Simulation summary

formula  functional  result
CsCl-type LuMg  PBE  calculated energy gap 0.0 eV
D022 NbNi3  PET-OMAD-S (machine-learned potential)  bulk modulus B 211 GPa